{"compound": "orthorhombic Cd1 Hg1 S3 Se1 Zn2", "space_group": "#38", "method": "ωB97X", "computed E_gap [eV]": 6.04}
{"compound": "triclinic Ag2 Ga2 S1 Se1 Te2", "space_group": "#1", "method": "SevenNet-0 (machine-learned potential)", "bulk modulus [GPa]": 42}
{"compound": "HP-bismuth sesquioxide", "space_group": "#159", "system": "+1.6% biaxial strain in the (0001) plane", "method": "r2SCAN", "mean electronic dielectric constant ε_∞": 6.160, "n_avg (long-wavelength limit, mean over directions)": 2.482, "birefringence (n_e − n_o)": 0.053, "observed": "unstrained Bi2O3 (monoclinic, P21/c): refractive index = 2.45 (at 589 nm, only one index listed)"}
{"compound": "CaZr2TeO8", "space_group": "Cmmm", "system": "+3% biaxial strain in the (001) plane", "method": "HSE06", "remark": "without LO-TO splitting", "top zone-centre optical mode [1/cm]": 753}
{"compound": "Ti4CuGa", "space_group": "I422", "method": "r2SCAN", "c-axis resistivity scaling figure of merit (ρ_0λ) [10⁻¹⁶ Ω m²]": 10.59}
{"compound": "MgHg3SeTe3", "space_group": "R3m", "method": "B3PW91", "computed E_gap [eV]": 0.99}
{"compound": "tetragonal Au1 In1 Mg4", "space_group": "#97", "method": "PBEsol", "formation enthalpy [eV per atom]": -0.22}
{"compound": "rhombohedral F6 Fe1 Fr1", "space_group": "#166", "method": "r²SCAN+rVV10", "remark": "doubtful", "reciprocal of the direction-averaged inverse hole effective mass [m_e]": 5.370}
{"compound": "Sc4PdNi2Cu", "space_group": "R-3m", "system": "+1.5% shear strain between [0001] and [1-100]", "method": "r2SCAN", "remark": "without LO-TO splitting", "top zone-centre optical mode [1/cm]": 263}
{"compound": "tetragonal Gd1 O1 Se2 Te1", "space_group": "#129", "method": "r2SCAN", "bulk modulus [GPa]": 67}
{"compound": "trigonal Hf2 N4 V1 Zr1", "space_group": "#156", "method": "r2SCAN", "computed E_gap [eV]": 0.00}
{"compound": "tetragonal Br4 Cu2 Zn1", "space_group": "#121", "method": "vdW-DF-cx", "bulk modulus [GPa]": 26}
{"compound": "orthorhombic Ni2 Si3", "space_group": "#71", "system": "on the lattice of Al3Ni2", "method": "r²SCAN+rVV10", "density of states within about 0.2 eV of the Fermi energy [states/eV per atom]": 0.490}
{"compound": "orthorhombic Ga1 Li1 S1 Se1", "space_group": "#24", "system": "+0.75% biaxial strain in the (001) plane", "method": "GLLB-SC", "computed E_gap [eV]": 4.33}
{"compound": "cubic Mo1 Nb2 W1", "space_group": "#225", "method": "HSE06", "lowest zone-centre optic mode frequency (negative when imaginary) [1/cm]": 184.7}
{"compound": "hexagonal Se1 Te1 Zr1", "space_group": "#186", "method": "rVV10", "cell volume per atom [Å^3/atom]": 29.3}
{"compound": "orthorhombic Pt1 Si2 V2", "space_group": "#71", "system": "on the lattice of V2NiSi2", "method": "PBEsol", "remark": "without LO-TO splitting", "top zone-centre optical mode [1/cm]": 687}
{"compound": "trigonal Na1 S2 Sc1", "space_group": "#164", "method": "PBEsol", "second-order elastic constant C13 [GPa]": 21.31, "second-order elastic constant C33 [GPa]": 102.7, "second-order elastic constant C44 [GPa]": 24.74, "ν_VRH": 0.245, "polycrystalline P-wave velocity [km s⁻¹]": 6.021, "polycrystalline transverse sound velocity [km s⁻¹]": 3.501}
{"compound": "SrZn2SiAs", "space_group": "I4mm", "method": "PBEsol", "lowest zone-centre optic mode frequency (negative when imaginary) [1/cm]": 46.21}
{"compound": "hexagonal C1 Mo1 Zr2", "space_group": "#187", "method": "SevenNet-0 (machine-learned potential)", "cell volume per atom [Å^3/atom]": 16.9}
{"compound": "orthorhombic Al3 Ti2 Zn1", "space_group": "#65", "method": "r2SCAN", "computed E_gap [eV]": 0.00}
{"compound": "InGaNBi", "space_group": "Pmn21", "system": "on the lattice of InGaNSb", "method": "HISS", "computed E_gap [eV]": 0.00}
{"compound": "monoclinic Ge2 O7 Ti2", "space_group": "#12", "method": "LDA", "magnetic moment per atom [Bohr magnetons per atom]": 0.00}
{"compound": "CaCoSn", "space_group": "P4/nmm", "method": "HSE06", "magnetic moment per atom [Bohr magnetons per atom]": 0.63}